DFT results

chlorinated rutile TiO2(110), with 2.6 terminal Cl and 2.6 bridging Cl per nm², recoil ejection of TiCl from the surface, surface-normal impulse toward the vacuum on all of TiCl, linked to the slab by 5 Ti–O bonds, its Ti located 2.21 Å below the uppermost atom, 1.15 nm² cell at 0 K by r²SCAN molecular dynamics (remark: not checked against measurements) → outward E_kin of TiCl after escape (estimate for 23.34 eV recoil) 0.27 eV